Formula  Space group  System  Theory  Remark  Result
MgHf2O5  Cmcm  +2.25% uniaxial strain along [001]  WC  doubtful  m_h* (harmonic average over directions) 1.092 mₑ
rhombohedral N2 Si1 Zn1  R3m, no. 160  -2.4% biaxial strain in the (0001) plane  LDA  -  minimum optical phonon frequency ω_min at the Γ point (imaginary modes negative) 156.6 cm-1